Simulation summary

Crystal; Case; Theory; Remark; k_t² [%]
wurtzite Al0.67Sc0.33N doped with 16.7% In on the cation sites; stress-free, one quasi-random Al24Sc16In8N48 cell; r2SCAN+rVV10; this method missed its lab check; 17.6
wurtzite-structure AlN containing 16.7 at.% zinc and 16.7 at.% silicon relative to total cations; stress-free, one quasi-random Al32Zn8Si8N48 cell; LDA; the same calculation in r2SCAN+rVV10 missed its lab check; 4.9